Calculated properties

Q: What does DFT (r2SCAN) give for a (100)-oriented surface of LaYBC₂ [I4mm] (5.6 Å thick layer) (remark: doubtful: the cell's symmetry or starting geometry may have kept it from a lower structure)?
A: The height difference between the highest and lowest nuclei in the film is 3.849 angstrom.

Task: estimate the hybrid DFT (HSE06) result for the (100) surface of KPdH [Cmcm] (8.2 Å film).
Answer: height difference between the highest and lowest nuclei in the film 5.453 angstrom and shortest nearest-neighbor distance 1.720 angstrom

Q: What does hybrid DFT (HSE06) give for a (112̄0)-oriented surface of SrHOBr [P6₃mc] (10.4 Å thick layer)?
A: The height difference between the highest and lowest nuclei in the film is 9.229 angstrom and the shortest nearest-neighbor distance is 0.959 angstrom.

Q: What does hybrid DFT (HSE06) give for a (100)-oriented surface of KSnH [Ama2] (7.0 Å thick layer)?
A: The height difference between the highest and lowest nuclei in the film is 4.581 angstrom and the shortest nearest-neighbor distance is 1.792 angstrom.

Task: estimate the DFT-PBEsol result for a (100)-oriented surface of europium hydride bromide [P4/nmm] (6.1 Å thick layer).
Answer: height difference between the highest and lowest nuclei in the film 4.265 angstrom and shortest nearest-neighbor distance 2.316 angstrom

Task: estimate the DFT (r2SCAN) result for a (110)-oriented surface of LaY₅Al₄ [P4/mmm] (7.5 Å thick layer) (remark: doubtful: the cell's symmetry or starting geometry may have kept it from a lower structure).
Answer: height difference between the highest and lowest nuclei in the film 5.361 angstrom